Within r2SCAN, KBiSe2 (space group R3m) (at 1.5 GPa) is found to have a change in volume of -3.785 %.
GaAlBP3 (space group P3m1) (at 16 GPa) was studied in r2SCAN, where its change in volume equals -11.68 %.
Mg6ZnO7 (space group R-3m) (at 4 GPa) was studied in r2SCAN, where its change in volume equals -2.180 %.
zeta′-Au$_5$Sn (at p = 15 GPa) was studied in r2SCAN, where its change in volume equals -8.481 %.
Within PBEsol, In$_2$N$_4$ScY (space group R-3m) (at p = 10 GPa) is found to have a change in volume of -4.776 %.
Within HSE06, ordered ZnS$_{0.25}$Se$_{0.75}$ (space group P3m1) (at p = 4.5 GPa) is found to have a change in volume of -5.922 %.
Within r2SCAN, MgZnSe2 (space group P3m1) (at 1.5 GPa) is found to have a change in volume of -2.476 %.
4H-S$_2$Sn (at p = 2 GPa) was studied in r2SCAN+D3(BJ), where its change in volume equals -5.484 %.
Within r2SCAN, ordered Mg$_{0.75}$Zn$_{0.25}$Se (space group R-3m) (at p = 7.5 GPa) is found to have a change in volume of -8.492 %.
Within r2SCAN, Al$_5$As$_2$N$_2$P (space group R3m) (at p = 4 GPa) is found to have a change in volume of -3.596 %.
Within r2SCAN, ordered Mg$_{0.6}$Zn$_{0.4}$O (space group R-3m) (at p = 6 GPa) is found to have a change in volume of -3.089 %.
Cs2PbF6 (space group P-3m1) (at 3 GPa) was studied in r2SCAN, where its change in volume equals -8.882 %.
Within r2SCAN, Al3P2As (space group I-4m2) (at 1 GPa) is found to have a change in volume of -1.129 %.
Within r2SCAN, Hf$_2$NZn (space group P6$_3$/mmc) (at p = 1.5 GPa) is found to have a change in volume of -0.962 %.
Within r2SCAN, CaAl2Si2-type BaCd2As2 (space group P-3m1) (at 2 GPa) is found to have a change in volume of -3.591 %.
Cl$_6$W (space group R-3) (at p = 8 GPa) was studied in HSE06+D3, where its change in volume equals -29.13 %.
Within r2SCAN+rVV10, Hf3ZrSe8 (space group P-3m1) (at 4 GPa) is found to have a change in volume of -8.668 %.
Cs$_2$Se$_4$TlV (space group I-42m) (at p = 2 GPa) was studied in r2SCAN, where its change in volume equals -9.144 %.
Within r2SCAN+D3(BJ), laitakarite (Bi$_4$SSe$_2$) (at p = 3 GPa) is found to have a change in volume of -6.657 %.
F$_6$InNaSr (space group P312) (at p = 5 GPa) was studied in r2SCAN, where its change in volume equals -7.944 %.
Within r2SCAN, BaBi2ZrO6 (space group R-3) (at 1.5 GPa) is found to have a change in volume of -2.305 %.
Within PBEsol, zircon-type CaCrO$_4$ (at p = 5 GPa) is found to have a change in volume of -5.388 %.
Ag5Al (space group P4/mmm) (at 6 GPa) was studied in r2SCAN, where its change in volume equals -4.856 %.
Mg2SeTe (space group I-42d) (at 3 GPa) was studied in r2SCAN, where its change in volume equals -5.886 %.
Within r2SCAN, Cl$_5$NbRb$_2$Se (space group I4mm) (at p = 2 GPa) is found to have a change in volume of -9.540 %.
Hg$_3$SSe$_2$ (space group P3m1) (at p = 8 GPa) was studied in r2SCAN, where its change in volume equals -10.97 %.
Within r2SCAN, AlBN$_2$ (space group R3m) (at p = 3 GPa) is found to have a change in volume of -1.127 %.
Within r2SCAN, chalcopyrite As$_2$MgSi (space group I-42d) (at p = 1 GPa) is found to have a change in volume of -1.481 %.
3R-S$_2$W (at p = 2 GPa) was studied in r2SCAN+D3(BJ), where its change in volume equals -3.657 %.
Within r2SCAN, Al$_2$GaN$_3$ (space group I-4m2) (at p = 1.5 GPa) is found to have a change in volume of -0.730 %.
Within r2SCAN, B2CO (space group I-42d) (at 2.5 GPa) is found to have a change in volume of -0.827 %.
Within r2SCAN, CaSeTe$_3$Zn$_3$ (space group R3m) (at p = 2 GPa) is found to have a change in volume of -4.050 %.